Compound  Symmetry  Theory  Shear modulus [GPa]  Young's modulus of elasticity [GPa]
Zn$_2$NiRe$_2$TeO$_{14}$  P$\bar{3}$  r2SCAN+rVV10  37  93
Na2Si4O9  P-1  r2SCAN+rVV10  24  57
AgCu$_2$TaTe$_2$S$_2$  Cmm2  r2SCAN meta-GGA  19  47
AgAlS$_2$  P$\bar{4}$m2  r2SCAN+rVV10  20  56
Bi5As11O23  P1  r2SCAN meta-GGA  16  38
HoCoC$_2$  Amm2  r2SCAN meta-GGA  106  268
Mg$_3$Ni$_2$  P$\bar{3}$m1  r2SCAN meta-GGA  23  63
Gd16Ti15O45(BO3)  P1  r2SCAN+U  73  192
MgZn$_3$Se$_4$  I$\bar{4}$2m  r2SCAN meta-GGA  26  68
Cd$_2$Si$_2$SbAs$_3$  P222$_1$  r2SCAN+rVV10  32  82
InTi$_2$OTe$_2$  P4/mmm  r2SCAN meta-GGA  24  61
CsBa$_6$HfRu$_4$O$_{18}$  P$\bar{3}$m1  r2SCAN+rVV10  42  106